DFT results

formula; symmetry; case; theory; remark; result
ordered Ga0.5Al0.5As0.25Sb0.75; P3m1, no. 156; biaxial ε∥ = -1%, (11-20) plane; r²SCAN; without LO-TO splitting; maximum zone-center phonon frequency (no LO-TO splitting) 341 cm-1
Nb-Rh-Cu compound NbRh2Cu; P4/mmm, no. 123; -; r²SCAN; -; "density ρ 10.72 g cm⁻³; mean nearest-neighbour (NN) spacing 2.664 Å; a 3.980 Å; c lattice constant 3.544 Å; mean distance between the niobium site and the 12 closest atoms 2.714 Å"